We ran MACE-MPA-0 (machine-learned potential) on the (11-20) surface of Co2Cu (P-3m1) (3.7 Å film) and found that its surface energy is 2.23 J/m². When the (11-20) face of AgCu2Sn (P-6m2) (8.1 Å film) is calculated with r2SCAN+D3(BJ) (remark: doubtful: it includes the strain energy of another functional's geometry), the surface energy is 1.14 J/m². We ran DFT-PBEsol on the (001) face of Ni2Cu3 (C2/m) (5.3 Å film) and found that its surface energy is 2.60 J/m². When the (10-10) face of Al2Cu (P-3m1) (12.5 Å film) is calculated with DFT-PBE, the surface energy is 1.10 J/m². We ran PET-OMAD-S (machine-learned potential) on the (010) face of In2AlPSb2 (Cm) (6.6 Å film) and found that its surface energy is 0.56 J/m². We ran MEAM (force field) on the (110) face of D03 Fe3Ni (4.0 Å film) and found that its surface energy is 2.20 J/m². When the (10-10) face of NiAs-type SnCu (3.5 Å film) is calculated with DFT-PBE (remark: doubtful: it includes the strain energy of another functional's geometry), the surface energy is 0.83 J/m². When the (11-20) face of Cr2SbTe (P-6m2) (8.0 Å film) is calculated with DFT-PBEsol, the surface energy is 0.94 J/m². We ran DFT-r2SCAN on the (111) face of Na2Te (Fm-3m) (8.2 Å film) (remark: doubtful: it includes the strain energy of another functional's geometry) and found that its surface energy is 0.21 J/m². When the (311) face of Rh (9.1 Å film) is calculated with MEAM (force field), the surface energy is 2.95 J/m². When the (11-20) face of Si2CGe (P3m1) (8.7 Å film) is calculated with DFT-PBE, the surface energy is 0.20 J/m². When the (100) face of Mg4Zn3O7 (C2/m) (9.5 Å film) is calculated with DFT-PBE, the surface energy is 1.13 J/m².